r2SCAN+U run on LiCoSe₂O₈ (C2/m) finished: field gradient Vzz (Li) = -0.163 ×10²¹ V/m², field gradient's asymmetry (Li) = 0.01, quadrupole coupling size (Li) = 0.158 MHz, highest NQR line (Li) = 0.079 MHz, field gradient Vzz (Co) = -19.1 ×10²¹ V/m², field gradient's asymmetry (Co) = 0.35